Computed values

Task: estimate the GGA-PBEsol result for Ba3Hf2S7 in I4/mmm.
Answer: ΔH_f -1.96 eV atom⁻¹

Task: estimate the r²SCAN result for Ca2ZnSSe2 in Cmc21, No. 36.
Answer: orientationally averaged effective hole mass (harmonic average) 0.508 mₑ

Q: What does SOGGA11 give for magnesium cadmium mercury sulfide (MgCdHg2S4) in I-42m, No. 121 (on the lattice of MgCdHg2Se4)?
A: The theoretical electronic band gap is 1.20 eV.

Q: What does GGA-PBEsol give for CsRbCaClI3 in Imm2, No. 44 (remark: doubtful: the cell and its end members may not have kept one structure)?
A: The alloy formation enthalpy from the Immm parent compounds Cs2CaClI3 and Rb2CaClI3 is 0.320 meV atom⁻¹.

Task: estimate the DFT-LDA result for sodium manganese tin sulfide (Na2MnSnS4) in I-4, No. 82 (+2% biaxial strain in the (001) plane).
Answer: largest single-site spin moment (m_max) 4.064 μB

Task: estimate the DFT-LDA result for Cd4S2SeTe in P4mm.
Answer: volume 22.2 Å3/atom

Task: estimate the r²SCAN result for copper nickel oxide (CuNiO2) in C2/m, No. 12 (+1% biaxial strain in the (001) plane, other dimensions held) (remark: doubtful; without LO-TO splitting).
Answer: highest Γ-point phonon frequency 536 cm-1

Q: What does DD-r2SCANH+SOC give for Li2Tl2STe3 in C2, No. 5 (+1% biaxial strain in the (001) plane, other dimensions held)?
A: The theoretical smallest valence-to-conduction band gap at the same k-point is 1.360 eV.